Computed values

monoclinic Bi5KNb4O18 [Cm, no. 8] by r2SCAN (remark: with most of the surface rearranged) => elongation of the equilibrium morphology 1.075
spiroffite (Mn2O8Te3) by r²SCAN+U => ΔEf -1.51 eV/atom